{"compound": "clean (001) face of HfO2 in the monoclinic phase", "system": "surface Hf atom (bonded to 6 O; 0.8 Å below the adsorbate-free surface's top heavy atom) beside intact adsorbed RuCp2, at a coverage of 0.95/nm²", "method": "HSE06 ΔSCF on r2SCAN+rVV10 geometries", "remark": "its lab check passed, but had no case like this; the surface is metastable, as it has a lower form; a bond of the surface opens; less sure for a transition metal in a compound", "core-level Hf 4f7/2 binding-energy shift (relative to the substrate's own line) [eV]": -0.24}